First-principles data

| Crystal | Space group | Case | Functional | Remark | Result |
|---|---|---|---|---|---|
| pristine bixbyite-type In2O3(111) | - | surface In atom (bonded to 5 O, and to N of the adsorbate; 1.0 Å below the adsorbate-free surface's top heavy atom; one of 2 alike) beside intact adsorbed HfCp(NMe2)3, θ = 0.56 nm⁻² | r²SCAN ΔSCF on r²SCAN+rVV10 geometries | its lab check passed, but had no case like this; at best metastable, as a reacted form is lower | In 3d5/2 BE shift from the substrate signal 0.11 eV; initial-state component of the In 3d5/2 binding energy shift with respect to the substrate line 0.12 eV; final-state (screening) contribution to the In 3d5/2 binding energy shift from the substrate line -0.01 eV |
| one Cl2 molecule on free-standing monolayer 1H-MoS2 with a vacancy of one Mo and all its six S neighbours | - | - | rev-vdW-DF2 on r²SCAN+rVV10 geometries | r2SCAN+rVV10 missed its lab check on the few such cases measured; the empty opening is metastable; one such state, which may not be the lowest | energy of the dissociated, chemisorbed fragments relative to the free molecule -6.56 eV |
| Al | Fm-3m | adsorbed atomic Cl on the (111) surface, unreconstructed, with the B step (close-packed, with a triangular microfacet), on the vicinal (332) surface with terraces 13.1 Å wide, one Cl per 8.5 Å of step, with Cl in the terrace's middle, bonded to 2 Al of the terrace | RPBE on rescaled PBEsol geometries | not checked against measurements | ΔE vs. lowest-energy terrace site 0.22 eV |
| GaF3(01-12) with one added GaF3 unit | - | ligand transfer F* + HCl → Cl* + HF, which hands Cl to the added Ga atom (originally bonded to 6 F), 2.01 nm² cell | rev-vdW-DF2//r²SCAN+rVV10 | not checked against measurements; a surface atom is also pulled from its site; the product has a lower form | energy of reaction between the separated reactants and the separated products -0.17 eV; energy change on desorption of the gaseous product 1.22 eV |
| reaction Cu(dmap)2* → Cu(dmap)* + dmap* on Al/Cu-terminated η2-CuAl(001) (axes b < c < a) | - | dmap: 1-dimethylamino-2-propoxide | RPBE//rev-vdW-DF2 | this method puts whole depositions too far uphill | reaction energy with each species adsorbed separately -1.02 eV |
| ruthenium | P63/mmc, hexagonal | ordered alloy with Rh substituting for 1 of 16 Ru atoms, electrically neutral P-6m2 cell of Ru15Rh, tensile test along [0001], fully relaxed apart from the imposed strain | r2SCAN | - | σ_true (tension, ε = 1%) 5.69 GPa; σ_true (tension, ε = 2.5%) 13.7 GPa; σ_true (tension, ε = 5%) 25.7 GPa; σ_true (tension, ε = 7.5%) 35.7 GPa; σ_true (tension, ε = 8.8%) 39.5 GPa; σ_true (tension, ε = 10%) 40.7 GPa |
| tungsten(VI) oxide | P21/c, monoclinic | Br at the O position, site 4e (2 × W, mean bond length 1.97 Å) | HSE06 | a lower state may be missing; an unsure finite-size correction; the carriers may be the host's own; a charge may not be stable; the host's gap is unsure; this method missed its lab check | (5+/6+) thermodynamic transition level above the valence band edge 0.54 eV; (5+/6+) thermodynamic transition level below the conduction band edge 2.63 eV |
| amorphous Ga-Zn-O with Ga:Zn = 5:1 | - | Ga atom (with a share of the trapped electrons; neighbours O at 1.91, 1.92, 2.10 and 2.17 Å; nearest metal Ga at 2.40 Å; 4.66 Å from the defect) at interstitial H (charge -1; as a hydroxyl; nearest metals Ga at 2.3 Å, Ga at 2.4 Å, Ga at 2.4 Å, Zn at 2.7 Å and Ga at 3.1 Å) | HSE06 on r²SCAN geometries | such values missed their lab check; a learned potential made the glass; metals trap two of the electrons; includes a lasting rearrangement of the glass | ⁷¹Ga C_Q -32.3 MHz; EFG asymmetry parameter η 0.28 |